First-principles data

Within HSE06-D3(BJ)//r2SCAN+rVV10, the reaction PCl3(g) → PCl2* + Cl* (dissociative adsorption) at the two atoms of one dimer (bare Si and bare Si) on otherwise H-terminated Si(001)-(2×1) (simulation box cross-sectional area: 2.36 nm2) (remark: its k-points omit Γ, so the gap may be too wide) is found to have a calculated thin-slab E_g including surface states prior to reaction of 1.56 eV, a top of the slab's occupied states referenced to vacuum before the step of -5.34 eV and a position of the initial slab's lowest empty electronic state relative to E_vac of -3.78 eV.

Within r2SCAN+rVV10, the etch step (*C)2(*CH)CH + HF(g) + HF(g) → (*C)2(*CH)CF + HF(g) + H2(g) (HF replacing H, with a second HF as the proton's relay) on diamond(100)-(2×1), with one H on each dimer atom (simulation box with 1.01 nm² in-plane area) (remark: its k-points omit Γ, so the gap may be too wide; the saddle may be that of another motion) is found to have a calculated HOMO–LUMO gap of the thin slab at the transition state, including surface states of 1.78 eV.

The etch step (*N)SiF3 + H2O(g) → *NH + SiF3(OH)(g) (H2O breaking the last Si-N back bond; once the site has reacted with 2 HF) on amorphous Si3N4 with 4.3 NH2 and 4.3 NH per nm² (at the Si that starts bonded to F at 1.57, F at 1.58, F at 1.59 and N at 1.68 Å, whose 1.68 Å bond breaks, 1.16 nm² cell) was studied in HSE06-D3(BJ)//r2SCAN+rVV10 (remark: its edge-sharing tetrahedra may be unusually reactive; one patch of a glass that a learned potential made; one site of one small amorphous model; the reference surface relaxed to a lower form; the surface is metastable, as it has a lower form), where its calculated electronic gap of the thin product slab (surface states included, no gas-phase products present) equals 4.64 eV, its vacuum-referenced energy of the slab's highest occupied state after reaction and desorption of any volatile product equals -5.45 eV and its lowest unoccupied energy level of the slab relative to vacuum after the reaction step and removal of any gaseous product equals -0.80 eV.

The etch step (*Ge)(*Si)(*SiF)GeF + HF(g) → (*Ge)(*Si)GeF2 + *SiHF (HF breaking the Ge-Si dimer bond) on (2×1)-reconstructed Si0.5Ge0.5(100) surface with each dimer atom terminated by one fluorine atom (initial Ge coordination: F 1.75, Si 2.40, Si 2.47, Ge 2.44 Å, 2.47 Å bond broken, cell area 1.22 nm²) was studied in HSE06-D3(BJ)//r2SCAN+rVV10 (remark: its k-points omit Γ, so the gap may be too wide; one random arrangement of the alloy), where its calculated E_g of the thin slab before reaction, surface states included equals 1.82 eV, its highest occupied orbital energy of the initial slab on the absolute vacuum scale equals -7.38 eV, its lowest unoccupied orbital energy of the initial slab on the absolute vacuum scale equals -5.55 eV, its calculated HOMO–LUMO gap of the thin slab at the transition state, including surface states equals 1.80 eV and its calculated energy gap E_g of the thin slab with its surface states after reaction, before product desorption equals 1.93 eV.